Simulation summary

| compound | symmetry | theory | mean longitudinal polar phonon [meV] |
|---|---|---|---|
| HoAgTe2 | P-42_1m | r2SCAN+rVV10 and r2SCAN | 18 |
| PrHo3S6 | P2_1/m | DFT (r2SCAN) | 37 |
| BaB2Se4 | Cccm | r2SCAN+rVV10 and r2SCAN | 24 |
| BaSnN2 | I-42d | DFT (r2SCAN) | 47 |
| BaLaAgTe3 | Cmcm | r2SCAN+rVV10 and r2SCAN | 17 |
| AgTaP2O6(P2O7) | P2_12_12_1 | DFT (r2SCAN) | 68 |
| SrAs | P-62m | r2SCAN+rVV10 and r2SCAN | 23 |
| AgGa3As2Se2 | P-4m2 | DFT (r2SCAN) | 26 |
| δ-GeS2 | - | r2SCAN+rVV10 and r2SCAN | 41 |
| Ag3SF | R3 | DFT (r2SCAN) | 19 |
| K2SiP2 | Ibam | r2SCAN+rVV10 and r2SCAN | 30 |
| BaSiO3 | R-3m | DFT (r2SCAN) | 70 |
| 4H-PbI2 | - | r2SCAN+rVV10 and r2SCAN | 13 |
| YBiO4 | C2/c | DFT (r2SCAN) | 55 |
| AgInP2Se6 | P-31c | r2SCAN+rVV10 and r2SCAN | 18 |
| BaErAgSe3 | Cmcm | r2SCAN+rVV10 and r2SCAN | 21 |
| Ga2TaSbO8 | Cmmm | DFT (r2SCAN) | 69 |
| Ca8N4S | F-43m | DFT (r2SCAN) | 49 |
| KSbS2 | C2/c | r2SCAN+rVV10 and r2SCAN | 28 |
| AgSiP | R3m | DFT (r2SCAN) | 31 |
| InGeSbO6 | P4_2nm | DFT (r2SCAN) | 74 |
| RbAg3S2 | C2/m | DFT (r2SCAN) | 19 |
| MoSeS | P-3m1 | r2SCAN+rVV10 and r2SCAN | 34 |
| CuAlBr4 | P-42c | r2SCAN+rVV10 and r2SCAN | 24 |